DFT (PBEsol) run on Bi3Ca3Na (space group #161) finished: compression modulus = 32 GPa
r2SCAN, for the best-conducting or the mean polarisation run on Pt2LaSr7 (space group #166) (remark: above a zero of ε1 at 4.10 eV that is too damped to count) finished: lowest plasmon energy for the most conductive or the average polarisation = 7.31 eV
r2SCAN meta-GGA run on SnGe (space group F-43m) finished: mean atomic volume = 28.8 Å³/atom
r2SCAN+U run on NiZn2O4 (space group #91) finished: density ρ = 6.01 g/cc, formation energy ΔEcp relative to the most competing phases = 35 meV/atom
r2SCAN meta-GGA run on Os4Ni2Sc3 (space group #63) finished: mean atomic volume = 15.6 Å³/atom
r2SCAN meta-GGA run on HgMg2Te3 (space group #43) finished: shear modulus μ = 14 GPa, Young modulus = 36 GPa
TASK run on Al4GaCuSe8 (space group #111) finished: theoretical direct–fundamental bandgap difference (TASK) = 0.06 eV
r2SCAN meta-GGA run on Hf4Si3AsTe4 (space group #111) finished: magnetic moment per atom = 0.00 Bohr magnetons per atom
r2SCAN meta-GGA run on Sr7Al6HfO18 (space group R-3) finished: density ρ = 4.60 g/cc, E_coh = 6.13 eV atom⁻¹
r2SCAN meta-GGA run on YGe2Si6O (space group #166) finished: formation energy = -0.71 eV atom⁻¹
r2SCAN meta-GGA run on BaCaPCl (space group R3m) finished: density ρ = 3.33 g/cc, formation energy ΔEcp relative to the most competing phases = 43 meV/atom, E_coh = 4.12 eV atom⁻¹
r2SCAN meta-GGA run on Si16C15N (space group #217) finished: minimum ħω_p over polarizations = 3.07 eV, principal plasma energy ratio ħω_p,mid/ħω_p,max = 1, solar absorptance αs (flat surface) = 72 %, daylight transmittance at a film thickness of 10 nm = 94 %, Q_LSP (−ε′/ε″) at 633 nm = 0.00, reflectivity at 633 nm = 12 %
r2SCAN meta-GGA run on Zr3GeN (space group #63) finished: formation energy = -1.30 eV atom⁻¹
r2SCAN meta-GGA run on TlPd6Mn (space group #107) finished: formation energy = -0.29 eV atom⁻¹
r2SCAN+U run on CuLiO2 (space group #12), temperature: 300 finished: r²SCAN+U Boltzmann transport lattice thermal conductivity κ_lat along [001] at 300 K = 6.31 W/mK
r2SCAN+rVV10 run on Y2CaSr6O9 (space group #162) finished: compression modulus = 113 GPa